{"formula": "RhMoTi₂", "sg": "Pm-3m, cubic", "xc": "GGA-PBEsol", "D(E) averaged from about 0.4 eV below to about 0.4 eV above EF [states/eV per atom]": 0.743, "ΔE relative to the Fm-3m configuration [meV/atom]": 0.876}
{"formula": "Ni₇Pd₂Fe₂Mn", "sg": "Pmm2, orthorhombic", "case": "+1.5% (001) biaxial strain", "xc": "rMS-RPBEl", "D(E) averaged from about 0.4 eV below to about 0.4 eV above EF [states/eV per atom]": 0.628, "near-EF spin polarization [%]": -48.99, "largest atomic spin magnetic moment [μ_B]": 3.647}